hybrid DFT (HSE06) predicts that germanium-doped tetragonal-phase ZrO<sub>2</sub> (P42/nmc), doping level 25% of cation sites (fully relaxed Zr<sub>24</sub>Ge<sub>8</sub>O<sub>64</sub> supercell, one special quasi-random structure) (remark: the same calculation in r2SCAN+rVV10 missed its lab check; the tetragonal cell is distorted, and is tetragonal only on average) has a mean static permittivity (at fixed strain) of 30.2, a lowest principal static permittivity (at fixed strain) of 17.9, a middle principal static permittivity (at fixed strain) of 35.1 and a highest principal static permittivity (at fixed strain) of 37.7. r2SCAN+rVV10 predicts that a t-HfO<sub>2</sub> (100) slab in vacuum (P42/nmc, 8 cation layers) (indexing cell 3.6 Å × 3.6 Å × 5.2 Å, H<sub>2</sub>O uptake of 2 per 37 Å² per side) (remark: the same calculation in HSE06 missed its lab check; sensitive to the arrangement of H; the k-mesh can miss a band edge) has an ionisation energy (from the bulk band edge, mean of both faces) of 5.47 eV. ωB97M(2)//PBE0-D3(BJ) predicts that the gas-phase reaction Al(dmap)I2 → Al(CH3)I2 + CH3N(CH3)CH2CHO (dmap: 1-dimethylamino-2-propoxide) (remark: not checked against measurements) has a reaction enthalpy at 298 K of 299.5 kJ/mol. DFT (PBEsol) gives P42/nmc HfO<sub>2</sub> with 25 cation% Zr layered plane by plane into adjacent cation planes normal to the polar phase's c-axis (Hf<sub>24</sub>Zr<sub>8</sub>O<sub>64</sub> supercell, zero stress) (remark: not checked against measurements) a mean optical permittivity of 5.28.